Simulation summary

[DFT-HSE06] GeBi2SeTe3, sheet (remark: doubtful): electron affinity = 4.83 eV
[DFT-HSE06] As₃BiSe₂Te₄, ultrathin sheet, on the lattice of BiSb3Se2Te4 (remark: doubtful): electron affinity = 4.95 eV
[DFT-PBE] InI, sheet, -1.6% biaxial strain in its plane: electron affinity = 2.55 eV
[LAK] PtSe₂, ultrathin sheet: electron affinity = 4.35 eV
[DFT-PBE] Bi₂GeTe₄, ultrathin sheet, +2% uniaxial strain along a shortest lattice vector (remark: doubtful): electron affinity = 4.43 eV
[HSE06@PBE] AlTe, ultrathin sheet: electron affinity = 3.04 eV
[DFT-PBEsol] MoSeTe, sheet (remark: doubtful): electron affinity = 3.45 eV
[MS2] InSe, ultrathin sheet, +0.75% biaxial strain in its plane: electron affinity = 4.23 eV
[DFT-HSE06] Br₃ClHg₂, ultrathin sheet: electron affinity = 4.12 eV
[WC] BrPZn₂, ultrathin sheet (remark: doubtful): electron affinity = 3.86 eV
[HSE06@PBE] AsSSbTe₂, ultrathin sheet (remark: doubtful: the k-points may have missed a band edge, or a crossing of bands): electron affinity = 4.53 eV
[HSE06@PBE] GaS, sheet, +1.6% uniaxial strain in its plane, at right angles to a shortest lattice vector: electron affinity = 3.59 eV
[PBE+D3(BJ)] Bi₂Sb₄Se₆Te₃, ultrathin sheet, -1.2% biaxial strain in its plane: electron affinity = 4.67 eV
[DFT-PBEsol] GaInSeTe, ultrathin sheet, +1.2% biaxial strain in its plane (remark: doubtful): electron affinity = 4.59 eV
[DFT-PBE] CrI₃, ultrathin sheet, +0.75% biaxial strain in its plane: electron affinity = 4.19 eV
[HSEsol] Mo₂SSe₃, ultrathin sheet, -1% uniaxial strain in its plane, at right angles to a shortest lattice vector (remark: doubtful): electron affinity = 3.58 eV
[DFT-PBE] ZrTiSnS6, sheet: electron affinity = 5.55 eV
[DFT-r2SCAN] MoTe₂, ultrathin sheet: electron affinity = 3.93 eV
[DFT-PBEsol] Br₂NbS₂, ultrathin sheet: electron affinity = 3.98 eV
[DFT-HSE06] MgO₄Sn₃, ultrathin sheet, -0.75% biaxial strain in its plane (remark: doubtful): electron affinity = 1.78 eV
[LDA+SOC] Se₃TeW₂, ultrathin sheet (remark: doubtful): electron affinity = 4.13 eV
[DFT-HSE06] ZrSnS4, sheet, -1% uniaxial strain in its plane, at right angles to a shortest lattice vector: electron affinity = 6.08 eV
[DFT-PBE] O₆Sn₅Zn, ultrathin sheet (remark: doubtful): electron affinity = 1.98 eV
[DFT-PBE] BiInSb₄Te₉, ultrathin sheet, +1.6% biaxial strain in its plane (remark: doubtful): electron affinity = 4.35 eV